{"compound": "Rb₂MoO₂F₄", "space_group": "#40", "system": "vanadium atom occupying a molybdenum lattice site, in the growth regime where the defect forms most readily", "method": "r2SCAN with HSE06 band edges", "formation energy with Fermi level at valence band top (charge 0) [eV]": 1.82, "formation energy with Fermi level at valence band top (charge -1) [eV]": 4.13}
{"compound": "MgFe₆Ge₆", "space_group": "#191", "method": "r2SCAN+SOC", "magnetic anisotropy constant [MJ/m³]": -0.56, "magnetic anisotropy energy [meV per magnetic atom]": -0.10}
{"compound": "layered LiRhO₂", "space_group": "#166", "method": "DFT (r2SCAN)", "hole polaron mass [m_e]": 7.4}
{"compound": "ZrAuZnGa", "space_group": "#47", "method": "DFT (r2SCAN)", "quadrupole coupling size (Au) [MHz]": 169, "highest NQR line (Au) [MHz]": 87.2}
{"compound": "Nb₃Ir₂Pd", "space_group": "#123", "method": "DFT (r2SCAN)", "field gradient Vzz (Ir) [×10²¹ V/m²]": 4.27, "field gradient's asymmetry (Ir)": 0.00, "quadrupole coupling size (Ir) [MHz]": 84.2, "highest NQR line (Ir) [MHz]": 42.1}
{"compound": "C₁₅H₁₁NS", "space_group": "#36", "method": "r2SCAN+rVV10", "mean Bader charge (H) [e]": 0.05}
{"compound": "VFe₃Ni₁₂", "space_group": "#123", "method": "r2SCAN+SOC", "magnetic anisotropy constant [MJ/m³]": -0.55, "magnetic anisotropy energy [meV per magnetic atom]": -0.059}
{"compound": "VAuGa", "space_group": "#11", "system": "197Au Mössbauer spectrum", "method": "DFT (r2SCAN)", "quadrupole splitting (Au) [mm/s]": -2.02, "field gradient Vzz (Au) [×10²¹ V/m²]": -18.8, "field gradient's asymmetry (Au)": 0.31}